Simulation summary

DFT (r2SCAN) predicts that Ba2MnAlN3 [P21] has an enthalpy of formation of -0.82 eV atom⁻¹.
r2SCAN+U predicts that monoclinic MgO<sub>5</sub>V<sub>4</sub> [C2/m, monoclinic] has an enthalpy of formation of -2.13 eV atom⁻¹.
r2SCAN+rVV10 predicts that Zn2Nb2Se5 [P21/c] has an enthalpy of formation of -0.86 eV atom⁻¹.
DFT (r2SCAN) gives CaCrN2 [Fdd2] an enthalpy of formation of -0.93 eV atom⁻¹.
r2SCAN+rVV10 gives monoclinic CaSn<sub>2</sub> [C2/m, monoclinic] an enthalpy of formation of -0.47 eV atom⁻¹.
DFT (r2SCAN) gives orthorhombic BaP<sub>2</sub>Ti [Cmcm, orthorhombic] an enthalpy of formation of -1.19 eV atom⁻¹.
DFT (r2SCAN) gives monoclinic B<sub>3</sub>N<sub>5</sub>Sc<sub>2</sub> [P2<sub>1</sub>, monoclinic] an enthalpy of formation of -1.65 eV atom⁻¹.
DFT (r2SCAN) predicts that monoclinic C<sub>4</sub>Ni<sub>6</sub>Sr<sub>5</sub> [C2/m, monoclinic] has an enthalpy of formation of -0.09 eV atom⁻¹.
HSE06+D3 gives monoclinic N<sub>4</sub>O<sub>3</sub>S<sub>4</sub> [P2<sub>1</sub>/c, monoclinic] an enthalpy of formation of 0.22 eV atom⁻¹.
DFT (r2SCAN) predicts that orthorhombic GaGe<sub>3</sub>Li [Pmc2<sub>1</sub>, orthorhombic] has an enthalpy of formation of -0.14 eV atom⁻¹.
DFT (r2SCAN) gives Sc2WB6 [R-3m] an enthalpy of formation of -0.85 eV atom⁻¹.
r2SCAN+rVV10 gives monoclinic Pb<sub>3</sub>Se<sub>4</sub> [C2/m, monoclinic] an enthalpy of formation of -0.49 eV atom⁻¹.